Calculated properties

crystal, symmetry, case, method, remark, result
monoclinic HfO2, P21/c, "interstitial Ti, net spin 1 μB at charge -1 and 0 μB at charge -2", DD-r2SCAN + one-dimensional multiphonon theory with HSE06 coupling, "such values missed their lab check badly, and real capture can be far faster", "direct NMP electron capture cross section, 300 K, charge state -1 1e-16 cm²"
4H-SiC, -, "tantalum interstitial (Ta_i), net spin 1 μB at charge +2 and 0 μB at charge +1", DD-r2SCAN + one-dimensional multiphonon theory with HSE06 coupling, "from an extrapolated curve; other routes probably dominate; such values missed their lab check badly, and real capture can be far faster", "direct NMP electron capture cross section, 300 K, charge state +2 1.2e-21 cm²"